Calculated properties

MS-PBEl gives trigonal AlGa₃P₂Sb₂ in P3m1 a formation energy from the elements of -0.20 eV/atom. PET-OMAD-S (machine-learned potential) gives CaMg in Cmmm a cell volume per atom of 30.1 Å³/atom. r²SCAN predicts that SrSn3Te3Se in Amm2 has a lowest Γ-point phonon frequency excluding acoustic modes (imaginary reported as negative) of -78.42 1/cm. DFT-LDA predicts that orthorhombic IrTiZr in Imma (remark: doubtful: it includes the strain energy of another functional's geometry) has a formation energy from the elements of -0.75 eV/atom.